Computed values

r2SCAN gives SrCaPbSnO6 in Pc a ρ of 6.744 g/cm³, an average nearest-neighbor distance of 2.147 Å, a cell length a of 5.697 Å, a lattice parameter b of 5.849 Å, a unit cell dimension c of 9.916 Å and a cell angle beta (conventional cell) of 125.0 °.